Crystal	Symmetry	System	Functional	Remark	Photon energy at which the absorption coefficient reaches 1 μm⁻¹ [eV]
BPO$_4$	No. 218	gap: G0W0, wavelength: 157, thickness: 500	r2SCAN with independent particles and G0W0's gap, where absorption reaches 1 per μm	1.20 eV above the gap	11.94